crystal, symmetry, theory, result
Mn5ZnGa4, P4/mmm, r²SCAN, local magnetic moment on Zn -0.11 μ_B
Heusler Co2FeSn, -, r²SCAN, local magnetic moment on Co 1.55 μ_B; local magnetic moment on Fe 3.19 μ_B
C8H12CuN2O8S2, P2_1/c, r2SCAN+rVV10, local magnetic moment on N 0.04 μ_B; local magnetic moment on Cu 0.67 μ_B
Rb2Co[B6O7(OH)6]2·4H2O, P-1, r2SCAN+U, local magnetic moment on Co 2.65 μ_B